DFT results

Compound & Case & Functional & Remark & Result \\
\hline
clean AlN(10-10) slab & B atom (bonded to 3 F, and to N of the surface) of intact adsorbed BF3, θ = 1.08 nm⁻² & HSE06 ΔSCF on r²SCAN+rVV10 geometries & its lab check passed, but had no case like this; at best metastable, as a reacted form is lower; a bond of the surface opens & B 1s binding energy (referenced to the vacuum level of the adsorbate-free surface, calibrated to one measured line) 199.06 eV \\
ferroelectric orthorhombic HfO2 & Si_{Hf}-La_{Hf} associate, charge 0, spin 1/2, about C1 symmetry, nucleus: Si with 4 O at 1.66 to 1.70 Å, part of the defect, 3.01 Å from the atom with the most spin & r²SCAN on HSE06 geometries & a lower, rearranged state exists; the electron may be partly the host's own; the isotropic part lacks core polarization & isotropic hyperfine interaction with the ²⁹Si nucleus 13.3 MHz; A_dip(²⁹Si) (A∥ = A_iso + 2A_dip) -0.36 MHz \\
solid Fe(C7H6N)(C5H5) (C7H6N has SMILES N#CC[c-]1cccc1) & molecular solid, P21/c, 4 f.u. per primitive cell & r²SCAN-D4//rev-vdW-DF2 & the same calculation in rev-vdW-DF2 missed its lab check on differences between like compounds; melting and decomposition are ignored; this method overstates metal-organics' vapor pressures, on average over tenfold & common logarithm of the equilibrium vapor pressure in Pa at 25 °C -0.1; common logarithm of the equilibrium vapor pressure in Pa at 50 °C 1.1; common logarithm of the equilibrium vapor pressure in Pa at 100 °C 3.1; common logarithm of the equilibrium vapor pressure in Pa at 150 °C 4.6; equilibrium sublimation temperature at p = 1 Torr 347 K \\
gaseous InCp3 & name: tris(cyclopentadienyl)indium & ωB97M-V//ωB97X-D3(BJ) & - & C 2p character of the excess-electron orbital in the rearranged anion 39 %; In 5s character of the excess-electron orbital in the rearranged anion 31 %; In 5p character of the excess-electron orbital in the rearranged anion 26 %; root-mean-square (RMS) radius of the attached electron's orbital in the structurally rearranged anion 2.6 Å \\